Calculated properties

Task: estimate the PBEsol result for Be3Zn3S5Se in P3m1 (+2% biaxial strain in the (0001) plane).
Answer: theoretical smallest direct gap 2.304 eV

Task: estimate the SCAN+rVV10 result for RuSe2 in C2/m, monoclinic (+3.6% shear strain between [001] and [010]).
Answer: energy relative to the unstrained cell 5.723 meV/atom and shear stress 2.500 GPa